| Formula | Symmetry | Case | Method | Remark | Result |
|---|---|---|---|---|---|
| Ge (Fd-3m) with Pb on 3.12% of the Ge sites (1.4×10²¹ cm⁻³) | - | periodic array of neutral dopants, at the undoped r2SCAN lattice | DFT (r2SCAN) | not checked against measurements | calculated shift in band-gap energy when only the dopants' lattice strain is included -0.070 eV |
| amorphous In-Ga-Zn oxide (In:Ga:Zn = 1:1:2) | - | In atom (neighbours O at 2.06, 2.08, 2.19 and 2.26 Å; H at 1.81 Å; nearest metal Zn at 2.85 Å; 1.81 Å from the defect) at an O vacancy holding two H (charge +1; as two H on metals; the missing O was bonded to 1 In and 3 Zn; nearest metals Zn at 1.8 Å, Zn at 2.1 Å, In at 2.1 Å, Zn at 2.6 Å and Zn at 3.5 Å) | LAK on r2SCAN geometries | a learned potential made the glass; this form is never the stable one in HSE06 | local s spin magnetization inside the PAW sphere 0.011 electrons; p component of the local spin magnetization in the PAW sphere 0.024 electrons; spin-up minus spin-down d occupation in the atom's PAW sphere 0.010 electrons |
| gas-phase reaction CH2CHOH → C2H2 + H2O | - | - | optB88-vdW//PBE0-D3(BJ) | not checked against measurements | heat of reaction, ΔH, at 298 K 132.6 kJ/mol |
| titanium mononitride | Fm-3m | O bound to the Ti vacancy, O coordinated by 3 Ti and 4 N | PBEsol on rescaled r2SCAN geometries | not checked against measurements | vacancy trapping energy of interstitial oxygen neglecting zero-point energy (positive when trapping is favorable) 0.88 eV; Eb(O–vacancy) for interstitial O (positive = bound, incl. r²SCAN ZPE) 0.90 eV |
| the reaction CHCCHCHC* → CCHCHC* + CH* on Mo/Si-terminated tetragonal MoSi2(110) | - | - | harmonic transition-state theory on rev-vdW-DF2 | this method missed its lab check on barriers | log10(kf/s⁻¹) at 200 °C -0.4; log10(kf/s⁻¹) at 300 °C 2.0; log10(kf/s⁻¹) at 400 °C 3.7; log10 of the reverse rate coefficient in s⁻¹ per surface site at 300 °C, for unit coverages of the reacting species -3.5 |
| initially clean MgO(100) with 0.7 adsorbed HCl molecules per nm² | - | 1.41 nm^2 surface supercell | RPBE//r2SCAN+rVV10 | - | vacuum potential energy step change from the unmodified surface, relative to the deep-slab potential 0.88 eV |
| HF2⁻-induced Si-Si cleavage of Si(OSiH3)2(SiH3)-SiH3 in water (a cluster model of the Si side of the Si/native oxide interface) | - | microsolvated by 3 extra waters, 1 mol/L etchant, associative route | ωB97M-V/C-PCM//B3LYP-D4 | this method missed its lab check | ΔG of the reactant complex vs. separated reactants (25 °C) 38.9 kJ/mol; G_rel of the 1st TS (forming Si–F bond, 25 °C, zero at separated reactants) 40.0 kJ/mol; G_rel of the 1st intermediate (adduct, T = 25 °C, referenced to separated reactants) 33.0 kJ/mol; ΔG_TS2 (Si-Si breaking, T = 25 °C, relative to the free reactants) 60.8 kJ/mol; Gibbs free energy of the second intermediate (bond cleaved, new group on the central atom) relative to the separated reactants at 25 °C 47.1 kJ/mol; Gibbs free energy of TS3 (2 H transfers) relative to the separated reactants at 25 °C 54.4 kJ/mol |
| ZrCp(NMe2)3 adsorbed on Mo(110), with half a layer of O in threefold hollows (2×1) | - | adsorbed as the whole molecule, 0.89 per square nanometre | r2SCAN+rVV10 | at best metastable, as a reacted form is lower in r2SCAN+rVV10 | adsorption-induced deformation energy of the surface 1.13 eV; energy cost of distorting the adsorbate from its free geometry to its adsorbed geometry 3.40 eV; interaction energy of the deformed adsorbate and surface -6.71 eV; change in nonlocal dispersion energy on adsorption -1.54 eV |
| non-crystalline InGaZnO4 | - | O atom (bonded to 2 In and 1 Ga; 3.53 Å from the defect) at an O vacancy holding one H (charge +1; as H on metal; the missing O was bonded to 2 In and 1 Ga; nearest metals Ga at 1.9 Å, In at 2.1 Å, In at 2.7 Å, In at 3.5 Å and In at 3.6 Å) | HSE06 on r2SCAN geometries | such values missed their lab check; a learned potential made the glass | oxygen-17 quadrupolar coupling C_Q 5.67 MHz |
| gas-phase dissociation Me2O⁺ → CH2OMe + H⁺ | - | parent molecule: dimethyl ether | ωB97M-V//ωB97X-D3(BJ) | not checked against measurements | energy change on dissociation at 0 K 7.77 eV |
| diamond cubic elemental silicon | - | N at an interstitial site paired with a substitutional C atom, ground-state configuration in each charge state | DFT (r2SCAN) | - | lowest of the three principal elastic dipole components, charge +1, Fermi level pinned to the VBM (positive = lattice dilation) -22.6 eV; elastic dipole tensor, middle principal component, q = +1, EF at VBM, positive if the defect expands the lattice -10.1 eV; maximum principal elastic dipole, charge +1, EF − E_VBM = 0 (positive for expansion) 0.0 eV |
| pseudomorphic In0.5Al0.5As on In0.5Ga0.5As(001) | - | mean line of the regular As atoms inside the In0.5Ga0.5As in a stack | PBEsol on HSE06 geometries | one small model of the interface; the alloy is an ordered stand-in | standard deviation of the initial-state As 3d core-level shift across atoms 0.00 eV |
| dissociation of adsorbed C2H6 into adsorbed C2H5 and H on Cu(111) | - | - | RPBE//rev-vdW-DF2 | - | TS energy vs. gas-phase reactant 1.93 eV |
| gas-phase dissociation SnMe(NH2)⁻ → SnMe + NH2⁻ | - | - | ωB97M-V//ωB97X-D3(BJ) | not checked against measurements | energy change on dissociation at 0 K 2.88 eV |
| aluminium | Fm-3m | cleavage fracture on a (111) plane decorated with Ag_Al substitutional defects, Ag coverage 3.63 atoms nm⁻² or 1 per 4 primitive 1×1 cells, no net cell charge, cleavage through a 2.30 Å interlayer gap | RPBE on rescaled r2SCAN geometries | not checked against measurements | change in unrelaxed cleavage energy per Ag atom with respect to the pristine crystal -0.32 eV; maximum traction under rigid separation (estimated at the r2SCAN peak-traction opening) 9.76 GPa; estimated change in peak cohesive stress (σ_max − σ_max,pure)/σ_max,pure at the r2SCAN peak-traction opening -9.7 % |
| single Mn atom on freestanding 1T-ZrS2 monolayer with two S vacancies at nearest sites on opposite faces | - | - | r2SCAN+rVV10 | this method missed its lab check; includes a lasting relaxation of the sheet; the empty opening is metastable | E_sheet + E_free atom − E_sheet+atom at the most stable site 2.93 eV; transition-state energy for penetration relative to the free atom -1.28 eV; energy at the most stable site relative to bulk Mn 0.53 eV; saddle-point energy for Mn permeation through the sheet, relative to bulk Mn 2.18 eV; energy relative to an adatom on the pristine sheet at its deepest site -0.12 eV; energy change from an adatom on the pristine sheet to the transition state for crossing the sheet 1.53 eV |
| reaction SbHF2(g) → SbHF(g) + F(g) | - | - | CCSD(T)//ωB97X-D3(BJ) | not checked against measurements | bond strength (BDE, 0 K) 4.71 eV |
| gas-phase reaction TiCl3(NHiPr) → TiCl3 + NHiPr | - | - | PBE0-D3(BJ) | not checked against measurements | bond dissociation enthalpy at 298 K 313.7 kJ/mol; molar reaction entropy Δ_rS_m at 298 K and 1 bar 190 J/(mol K) |
| the product complex of the gas-phase abstraction AlH(CH3)2 + NH2 → Al(CH3)2 + NH3 | - | doublet | PW6B95-D3(BJ)//ωB97X-D3(BJ) | not checked against measurements | ΔH(298 K) relative to separated reactants -175.9 kJ/mol |
| RuO4/freestanding 1L-MoS2 with V_S in the top S plane at a concentration of 1 per 16 sites of that plane | - | coverage 0.72 per nm², reacted: split into RuO3 (unbound) and O (on Mo), 1 Ru-O bond opened | ωB97M-V//r2SCAN+rVV10 | not checked against measurements; other products may be lower | E_ads for reactive adsorption from the gas phase (negative if exothermic) -4.07 eV |
| gas-phase ligand-exchange reaction WCl6 + SiH3N(CH3)2 → W(N(CH3)2)Cl5 + SiH3Cl | - | - | transition-state theory with Eckart tunneling on r2SCAN-D4//ωB97X-D3(BJ) | not checked against measurements; part of the path wasn't followed, so the barrier may be higher | base-10 logarithm of the limiting high-pressure rate constant k∞ in cm³ molecule⁻¹ s⁻¹ at 100 °C -31.9; base-10 logarithm of the limiting high-pressure rate constant k∞ in cm³ molecule⁻¹ s⁻¹ at 200 °C -28.6; base-10 logarithm of the limiting high-pressure rate constant k∞ in cm³ molecule⁻¹ s⁻¹ at 300 °C -26.4; base-10 logarithm of the limiting high-pressure rate constant k∞ in cm³ molecule⁻¹ s⁻¹ at 400 °C -24.8 |
| •Si≡N3 defect near the interface of Si3N4 on polar-face Al0.25Ga0.75N | - | Al0.25Ga0.75N(000-1)/a-Si3N4, N face, interface 2, distance 5.1 Å into a-Si3N4 | HISS | one site in one model; the glass itself may hold the carrier; the same calculation in HSE06 missed its lab check | ε(0/-1) − E_VBM, Al0.25Ga0.75N 3.76 eV |
| glassy Al2SiO5 | - | one He atom, lowest-energy solute site in one amorphous cell, centred 2.5 Å from the nearest atom of the solute-free host, minimum solute–host separation r(He–O) = 2.65 Å | r2SCAN+rVV10 | not checked against measurements; a learned potential made the glass; bonds of the glass change; counted from a lower form of the glass | dissolution energy (referenced to the free gas, negative if favorable) 0.05 eV; ΔZPE of dissolution 0.04 eV |
| gas-phase reaction V(OEt)4 → VH(OEt)3 + MeCHO | - | - | r2SCAN-D4//PBE0-D3(BJ) | not checked against measurements; the saddle lies below the separated products | enthalpy of activation at 298 K (one step) 193.5 kJ/mol |
| reaction Ru(PhEt)(chd)* → Ru(cyclo[CH2CHCHCHCHCH])(PhEt)* + H* on Ru(10-15) | - | PhEt: ethylbenzene, chd: 1,3-cyclohexadiene | rev-vdW-DF2 | this method missed its lab check; a bond is so stretched that an adsorbate may be little more than its pieces | activation energy (Ea) relative to the adsorbed reactant state 0.28 eV |
| substrate-free Hf0.5Zr0.5O2 film 5 cation layers thick, cut parallel to the (100) plane of the antipolar Pbca crystal | - | indexing cell: 10.0 × 5.2 × 5.1 Å, cation order: alternating Hf/Zr planes, adsorbates: none | r2SCAN+rVV10 | not checked against measurements | ⟨M–O⟩ bond length of 2-coordinated O at the higher-vacuum-level termination 2.03 Å; average Bader charge of O bonded to 2 cations at the surface with the higher vacuum level -1.26 e; ⟨M–O⟩ bond length of 3-coordinated O at the higher-vacuum-level termination 2.08 Å; average Bader charge of O bonded to 3 cations at the surface with the higher vacuum level -1.31 e |
| CoSi2 | Fm-3m | fluorite-type structure, in tension along [210], other stresses relaxed | DFT (r2SCAN) | past the first instability in r2SCAN | strain energy at 12.5% tensile strain 91.2 meV atom⁻¹; strain energy at 15% tensile strain 126.1 meV atom⁻¹; strain energy at 17.5% tensile strain 164.7 meV atom⁻¹; strain energy at 20% tensile strain 207.0 meV atom⁻¹; strain energy at 22.5% tensile strain 253.4 meV atom⁻¹; strain energy at 25% tensile strain 303.1 meV atom⁻¹ |
| CaNiN | P42/mmc | r2SCAN structure | HSE06 + Boltzmann transport with a constant mean free path | the same calculation in r2SCAN missed its lab check; a component's sign depends on the scattering that is assumed; so anisotropic that a polycrystal's value can lie far from the mean; numerically unsure, as it hardly conducts in one direction | ordinary Hall coefficient R0 at 295 K in a weak field parallel to a (negative for electron-like carriers) 1.89 ×10⁻¹⁰ m³/C; ordinary Hall coefficient R0 in the low-field limit (T = 295 K, H ∥ c, negative for electrons) -0.030 ×10⁻¹⁰ m³/C; ordinary RH at 295 K (low-field limit, directional average, negative if electron-like) 1.25 ×10⁻¹⁰ m³/C |
| aqueous half-reaction [Ir(NH3)4(H2O)2]⁴⁺ + e⁻ ⇌ [Ir(NH3)4(H2O)2]³⁺ | - | - | ωB97M-V/SMD//B3LYP-D4 with 12 explicit outer waters | the method's mean absolute error on like measurements is 0.19 V | standard-state reduction potential referenced to SHE 3.33 V |
| tetragonal (P42/nmc) ZrO2 with Ti on 6.25% of the cation sites | - | clamped to the polar phase's (001) plane at 0% biaxial strain, in its own lowest orientation, one quasi-random Zr30Ti2O64 cell | DFT (PBEsol) | not checked against measurements | short lattice constant of the pseudocubic cell 5.030 Å; length of the middle pseudocubic axis 5.063 Å; longest pseudocubic lattice parameter 5.249 Å |
| gas-phase reaction RuCp2 + C6H5OH → Ru(OC6H5)Cp + CpH | - | second reactant: a molecular model of a phenolic hydroxyl; surface modeled: an oxidised carbon mask, or a resist | PW6B95-D3(BJ)//ωB97X-D3(BJ) | not checked against measurements; the new group bends back onto the metal, which a surface may not allow | reaction enthalpy ΔHr (298 K) 230.9 kJ/mol |
| wurtzite gallium(III) nitride | P63mc | Ti at an interstitial site, charge +2, spin 1, about C3v symmetry, nucleus: Ga with 4 N at 1.94 to 1.98 Å, 3.79 Å from the atom with the most spin, mean of 3 alike | hybrid DFT (HSE06) | the isotropic part lacks core polarization | ⁶⁹Ga principal hyperfine coupling constant (smallest in magnitude) 7.63 MHz; ⁶⁹Ga principal hyperfine coupling constant (second largest in magnitude) 8.05 MHz; ⁶⁹Ga A-tensor eigenvalue of largest magnitude 9.18 MHz |